Simulation summary

At the Boltzmann equation in the hybrid HSE06 level, rhombohedral ZnCN2 in R-3m (temperature: 300) shows a mean relative phonon linewidth at 300 K (BTE, HSE06) of 8.32 %.
According to Boltzmann equation in the hybrid HSE06, monoclinic CaCr2O7 in P21 (temperature: 300) has a mean relative phonon linewidth at 300 K (BTE, HSE06) of 32.15 %.